Calculations on Sc2ZrTiAg8 (I4/mmm) with DFT-PBEsol yield an energy of mixing from ScTiAg4 and ScZrAg4 in the P4/mmm structure of 0.110 meV/atom, a Poisson's ratio (Hill average) of 0.374, a longitudinal speed of sound in a polycrystal of 4.332 km/s, a transverse speed of sound in a polycrystal of 1.942 km/s and an elastic Debye temperature of 250.3 K.